Calculated properties

## O-precovered Rh(111) (7.6 O per nm²) with adsorbed RhH(PF3)4, slab area 1.57 × 10⁻¹⁴ cm² per cell
rev-vdW-DF2 results
remark: this method missed its lab check on clean surfaces; an adsorbed state may be short-lived; it may split as it lands; the layer has a lower arrangement that the search missed; the search may have missed a lower arrangement of the layer; it binds differently on the clean surface
adsorption energy difference from the bare surface (positive if weaker): 0.58 eV